Formula & Space group & Case & Method & Result \\
\hline
CHf$_{2}$Mo$_{2}$N$_{3}$ & P4/mmm, No. 123 & - & r2SCAN-L & enthalpy of formation -0.96 eV per atom \\
Ag$_{2}$Pd$_{5}$Pt & P2/m, No. 10 & - & optB86b-vdW & cell volume per atom 15.4 Å³ per atom \\
rhombohedral perovskite KNbO$_{3}$ & - & under uniaxial strain of -0.75% in the [1$\bar{1}$00] direction & HSEsol & computed lowest direct band-gap energy E$_{dir}$ 4.338 eV \\
TiCu2Al & Fm-3m & +2% biaxial strain in the (110) plane & HISS & average DOS within approximately ±0.2 eV of the Fermi level 0.332 states/eV per atom; ⟨v$_{F}$⟩ 6.499 10⁵ m/s; E(ε) − E(0) 9.183 meV/atom; ⟨σ$_{∥}$⟩ (tension positive) 5.168 GPa \\